DFT results

Within r2SCAN+rVV10 with HSE06 band edges, the tetragonal CuInSe$_{2}$(110)/tetragonal InGaAs$_{2}$(112) [zincblende (110)] interface, coincidence cell 2 (remark: not checked against measurements) is found to have a valence offset (film less substrate) of -0.32 eV and a conduction offset (film less substrate) of -0.14 eV.

a film of TaNi$_{2}$Ga on SiGe(110) was studied in DFT (r2SCAN), where its interface energy equals 0.62 J/m².

Within r2SCAN+rVV10, the cubic HfW$_{2}$(110)/orthorhombic FeP$_{2}$(010) interface is found to have a shortest distance across of 2.30 Å and an interface dipole of -0.98 eV.

the amorphous Ga$_{0.6}$Hf$_{0.4}$O$_{1.7}$/4H-SiC insulator-semiconductor interface was studied in r2SCAN with hybrid band edges (remark: a learned potential made the glass; this method failed a lab check: barrier for electrons), where its electron barrier equals -0.116 eV.

Pmc21 AlGaN2(010) [wurtzite (10-10)] on P4/nmm LaCuOSe(101) was studied in r2SCAN+rVV10, where its work of separation equals 1.02 J/m², its shortest distance across equals 1.86 Å and its interface dipole equals 1.73 eV.

the tetragonal CdSnAs$_{2}$(100)/tetragonal ZnSnAs$_{2}$(100) interface, coincidence cell 3 was studied in r2SCAN+rVV10 (remark: not checked against measurements), where its valence offset (film less substrate) equals -0.11 eV and its conduction offset (film less substrate) equals -0.38 eV.

Within DFT (r2SCAN), HfOs on Si(001) is found to have an interface energy of 0.99 J/m².

Pmc21 AlInN2(010) [wurtzite (10-10)] on C2/c Ta2O5(100) was studied in r2SCAN+rVV10 with HSE06 band edges, where its valence offset (film less substrate) equals 1.54 eV and its conduction offset (film less substrate) equals -0.63 eV.